Computed values

Co4NiPd (P-6) by r²SCAN → magnetic moment 1.42 μB/atom
Ag2Hg(CN)4 (P1) by r2SCAN+rVV10 → magnetic moment 0.00 μB/atom
Tb3Ga2 (I4/mcm) by r²SCAN (remark: 4f moments left out) → magnetic moment 0.04 μB/atom
NaSr2Cd2Bi4 (C2/m) by LDA → magnetic moment 0.00 μB/atom